Formula & Symmetry & Case & Method & Remark & Result & experiment \\
\hline
tetragonal Cu2 Mg1 Y2(100) slab & P4/mbm & slab thickness = 3.8 Å & DFT (PBEsol) & - & γ$_{surf}$ 1.32 J/m^2 & - \\
Ti5Re3 & Pmm2 & - & r2SCAN meta-GGA & - & Debye temperature Θ$_{D}$ from the average sound velocity 370.0 K & - \\
Pa3As4 & I-43d & neutral As interstitial, 28-atom cell & r2SCAN meta-GGA & - & maximum host-atom displacement 0.262 Å & - \\
InGaBP3 & Imm2 & neutral In interstitial, 30-atom cell & r2SCAN meta-GGA & - & calculated largest energy gap near the Fermi level 0.307 eV; calculated energy separation between the highest filled and lowest empty states 0.000 eV & - \\
monoclinic Mo1 Nb1 S2 Se2 & Cm & 2D sheet, 1 ML & r2SCAN+D3(BJ) & - & DOS within ~0.2 eV of E$_{F}$ 0.497 states/eV per atom & - \\
monoclinic C2 Sc3 Y3 & C2 & - & r2SCAN-L & - & DOS within ~0.4 eV of E$_{F}$ 1.034 states/eV per atom & - \\
monoclinic O6 Si2 Zr1 & C2/c & - & r2SCAN+rVV10 & - & V/N 12.7 A^3/atom & - \\
monoclinic Cl1 F1 H4 K6 & C2/m & - & DFT (PBEsol) & - & ΔE$_{f}$ -0.91 eV per atom & - \\
6R-TaSe$_{2}$ & - & Pt at the Ta position (site 1 of 2), 1 of 8 replaced & PET-MAD-S 1.6 (machine-learned potential) & doubtful: it includes the strain energy of another functional's geometry & ΔE$_{sub}$ 2.30 eV & - \\
simple hexagonal graphite (C) & - & 2D sheet, N = 4 layers & r2SCAN+rVV10 & - & calculated E$_{gap}$ 0.00 eV & C (graphene, P6/mmm): band gap 0.0 eV (monolayer) \\
orthorhombic C2 Nb3 Ta1 & Pmn2$_{1}$ & - & PET-MAD-S 1.6 (machine-learned potential) & - & Hill shear modulus 100.4 GPa; Young's modulus (Voigt–Reuss–Hill average) 260.6 GPa; Hill-averaged Poisson ratio 0.298; isotropic aggregate V$_{P}$ 6.043 km/s; transverse sound velocity v$_{t}$ of the polycrystalline aggregate 3.242 km/s; Debye temperature Θ$_{D}$ from the average sound velocity 447.1 K & - \\
Lu2TlF7 & Cmmm & (100) surface, 13.7 Å film & HISS & - & calculated E$_{g}$^dir 7.119 eV & - \\